{"compound": "Rh(110)/m-HfO2(001) (P21/c)/Rh(110) capacitor under short-circuit boundary conditions", "system": "8 cation planes thick, clamped to the polar phase's lattice, twofold axis a along the polar phase's long axis, fcc Rh strained to fit the film, abrupt single-domain model, at the narrower of its two interfaces", "method": "r2SCAN+rVV10", "remark": "not checked against measurements", "areal number density of film O to electrode Rh contacts [per nm²]": 8.9, "min. contact length (film O to electrode Rh) [Å]": 1.97, "mean interfacial bond length between film O and electrode Rh [Å]": 2.13, "areal number density of film Hf to electrode Rh contacts [per nm²]": 21.7, "min. contact length (film Hf to electrode Rh) [Å]": 2.75, "mean interfacial bond length between film Hf and electrode Rh [Å]": 3.26}